When a (11-20)-oriented surface of Ag3Al (R-3m) (thickness t = 4.3 Å) is calculated with LDA, the DOS within ~0.2 eV of EF is 0.446 states/eV per atom. We ran r2SCAN+SOC on Zr2AuAg (P4mm) and found that its DOS within ~0.2 eV of EF is 0.521 states/eV per atom and its mean Fermi speed is 4.815 10⁵ m/s. When a (100)-oriented surface of CuSn2 (Pnma) (thickness t = 5.3 Å) is calculated with HSE (remark: doubtful), the DOS within ~0.2 eV of EF is 0.468 states/eV per atom. We ran HSE on a (100)-oriented surface of HfRh2Al5 (I4/mmm) (thickness t = 10.1 Å) and found that its DOS within ~0.2 eV of EF is 0.423 states/eV per atom. We ran N12 on YbIr (Pm-3m) (remark: doubtful) and found that its DOS within ~0.2 eV of EF is 0.432 states/eV per atom. We ran MGGAC on TaAsTe (Immm) and found that its DOS within ~0.2 eV of EF is 0.431 states/eV per atom. When the (010) surface of ZrTa2C3 (C2/c) (9.6 Å film) is calculated with r2SCAN+rVV10+SOC, the DOS within ~0.2 eV of EF is 0.342 states/eV per atom. When tetratantalum hafnium pentacarbide (I4/m) is calculated with HSE, the DOS within ~0.2 eV of EF is 0.240 states/eV per atom. When a (100)-oriented surface of PtPd6Ag2 (C2/m) (thickness t = 8.3 Å) is calculated with GGA-PBEsol, the DOS within ~0.2 eV of EF is 1.545 states/eV per atom. When a (100)-oriented surface of lanthanum cobalt oxyphosphide (P4/nmm) (thickness t = 9.7 Å) is calculated with LDA, the DOS within ~0.2 eV of EF is 0.301 states/eV per atom and the maximum site-projected spin moment is 0.000 Bohr magnetons. We ran r2SCAN+SOC on MgPd5Al4 (P4/mmm) and found that its DOS within ~0.2 eV of EF is 0.338 states/eV per atom. When the (100) surface of TaMo (P4/nmm) (8.0 Å film) is calculated with HSE12s, the DOS within ~0.2 eV of EF is 0.681 states/eV per atom. We ran r2SCAN+rVV10 on the (001) surface of Sc6Rh5Ge (Immm) (6.8 Å film) (remark: doubtful) and found that its DOS within ~0.2 eV of EF is 0.415 states/eV per atom. When a (001)-oriented surface of PdNi2B (Cmcm) (thickness t = 10.0 Å) is calculated with HSE, the DOS within ~0.2 eV of EF is 0.355 states/eV per atom. When Nb3Ru (Cmcm) is calculated with mBEEF, the DOS within ~0.2 eV of EF is 0.578 states/eV per atom. We ran MVS on the (001) surface of LaIr4Ge6 (I-42m) (4.5 Å film) and found that its DOS within ~0.2 eV of EF is 0.453 states/eV per atom. We ran HSE12 on the (001) surface of La2In (Pnma) (19.5 Å film) (remark: doubtful: the cells may differ in a second way, such as a distortion that only some of them made, so their differences needn't come from the stated change) and found that its DOS within ~0.2 eV of EF is 0.621 states/eV per atom. We ran HSE on a (10-10)-oriented surface of UCuGa (P6_3/mmc) (thickness t = 4.0 Å) and found that its DOS within ~0.2 eV of EF is 0.389 states/eV per atom, its spin polarization ratio near the Fermi energy is 11.42 % and its maximum site-projected spin moment is 2.541 Bohr magnetons. We ran r2SCAN+SOC on the (110) surface of Hf2Zr2NbN5 (I4mm) (9.0 Å film) and found that its DOS within ~0.2 eV of EF is 0.247 states/eV per atom. We ran optB86b-vdW on CoAlGe (P4/nmm) and found that its DOS within ~0.2 eV of EF is 0.430 states/eV per atom, its spin polarization ratio near the Fermi energy is 24.82 % and its maximum site-projected spin moment is 0.464 Bohr magnetons. When the (100) surface of PdAg3 (Pmmn) (11.6 Å film) is calculated with optB86b-vdW, the DOS within ~0.2 eV of EF is 0.281 states/eV per atom. We ran HSE on a (110)-oriented surface of TiIrPdCu (F-43m) (thickness t = 8.5 Å) and found that its DOS within ~0.2 eV of EF is 0.347 states/eV per atom. We ran r²SCAN on Ag2Al (P21/m) and found that its DOS within ~0.2 eV of EF is 0.256 states/eV per atom. When a (110)-oriented surface of In5S7 (C2/m) (thickness t = 10.8 Å) is calculated with HSE, the DOS within ~0.2 eV of EF is 0.232 states/eV per atom. When a (110)-oriented surface of NbWMo3 (I4mm) (thickness t = 8.9 Å) is calculated with HSE03+SOC, the DOS within ~0.2 eV of EF is 0.653 states/eV per atom. When Hf5Zn (P4/mmm) is calculated with LDA, the DOS within ~0.2 eV of EF is 1.221 states/eV per atom. When a (001)-oriented surface of iron monoaluminide (Imma) (thickness t = 16.3 Å) is calculated with r²SCAN (remark: doubtful: the cells may differ in a second way, such as a distortion that only some of them made, so their differences needn't come from the stated change), the DOS within ~0.2 eV of EF is 0.466 states/eV per atom. We ran rVV10 on TaSn2S4Se2 (Cm) and found that its DOS within ~0.2 eV of EF is 0.239 states/eV per atom, its modulus of rigidity (Hill average) is 17.44 GPa, its isotropic Young's modulus in the Voigt–Reuss–Hill (VRH) scheme is 44.12 GPa and its Poisson's ratio from the Hill-averaged bulk and shear moduli is 0.265. When a (001)-oriented surface of LuSn2 (Cmcm) (thickness t = 4.3 Å) is calculated with HSE, the DOS within ~0.2 eV of EF is 0.167 states/eV per atom. We ran vdW-DF2 on Co2PtNiAl2 (P4mm) and found that its DOS within ~0.2 eV of EF is 0.822 states/eV per atom, its spin polarization ratio near the Fermi energy is -40.10 % and its maximum site-projected spin moment is 1.150 Bohr magnetons. We ran GGA-PBEsol on a (10-10)-oriented surface of LaAg2Sn (P6_3/mmc) (thickness t = 12.4 Å) and found that its DOS within ~0.2 eV of EF is 0.618 states/eV per atom. When a (101)-oriented surface of TiTaSi (P4/nmm) (thickness t = 9.6 Å) is calculated with r2SCAN+SOC, the DOS within ~0.2 eV of EF is 0.896 states/eV per atom.